Q: What does SevenNet-0+D3(BJ) (machine-learned potential) give for monoclinic In2Na2S3Te (C2, #5) (remark: doubtful: it relaxed to a cell whose proportions differ from the given one's by over 8%)?
A: The ΔH_f is -0.84 eV/atom.